Simulation summary

crystal; symmetry; functional; result
MnWMoO6; Pc; r2SCAN+U; single-crystal elastic constant C46 -0.2 GPa
NaMn6P7O24; P2_1/m, monoclinic; r2SCAN+U; "single-crystal elastic constant C44 29.6 GPa; single-crystal elastic constant C55 53.1 GPa; single-crystal elastic constant C66 35.1 GPa; single-crystal elastic constant C15 0.5 GPa; single-crystal elastic constant C25 12.1 GPa; single-crystal elastic constant C35 -6.0 GPa"
ordered K1.5Na0.5AmO3; C2/c, monoclinic; r²SCAN; spontaneous magnetization 0.60 T
CoScSb; F-43m, cubic; r²SCAN; "unscreened Drude ħω_p 3.01 eV; lowest-energy plasmon 15.56 eV; fraction of incident sunlight absorbed by an opaque specimen 58 %; daylight transmission at 10 nm thickness 35 %; mean interband ε″ (800–2500 nm) 13"
Fr2NaMo3F12; R-3m; r2SCAN+U; "E above hull 2 meV atom⁻¹; mass per unit volume 4.92 g/cc; E_form (SOC) -2.896 eV per atom"
Ni2TaB2; I4/mmm, tetragonal; r²SCAN; "bandwidth of hyperbolic dispersion 0.00 eV; mean interband ε″ (800–2500 nm) 32"
CuNiMg6; Amm2, orthorhombic; r²SCAN; average volume per atom 18.1 Å^3/atom
NaAlNpO5; C2/c; r²SCAN; CBM effective mass 4.40 mₑ
Fe3WSc2; P6_3/mmc, hexagonal; r²SCAN; "Sc 3d projected DOS at the Fermi level (states/eV per Sc atom) 0.81; W 5d projected DOS at the Fermi level (states/eV per W atom) 0.71; Fe 3d projected DOS at the Fermi level (states/eV per Fe atom) 0.68"
Y4PdPt5; C2/m; r²SCAN; average volume per atom 20.4 Å^3/atom
GaZrPt2; Cmcm, orthorhombic; r²SCAN; "ε2^inter(3 eV) 19; ε2^inter(5 eV) 10"
ordered Mg0.5Zn0.5AgGa; P2_1/m, monoclinic; r²SCAN; "ε2^inter(3 eV) 12; ε2^inter(5 eV) 3.2"
ZnAgSr4; P4/mmm, tetragonal; r²SCAN; "electric field gradient (EFG) Vzz at silver nuclei -1.19 ×10²¹ V/m²; electric field gradient asymmetry η at the silver nucleus 0.00; electric field gradient (EFG) Vzz at zinc nuclei 1.02 ×10²¹ V/m²; electric field gradient asymmetry η at the zinc nucleus 0.00; magnitude of the Zn quadrupole coupling constant 3.00 MHz; highest ν_NQR(Zn) 0.899 MHz"
TlLi2K3F9; P-3m1, trigonal; r²SCAN; heat of formation -2.58 eV per atom
Mn3Be2Si4; C2/c; r²SCAN; "spontaneous magnetization 0.12 T; degree of spin polarisation at the Fermi energy -100 %"
Sr2Ni3Ge5; Ibam; r²SCAN; "ε2^inter(0.5 eV) 80; ε2^inter(0.75 eV) 49; ε2^inter(1 eV) 34; ε2^inter(1.25 eV) 25; ε2^inter(1.5 eV) 19; ε2^inter(2 eV) 12"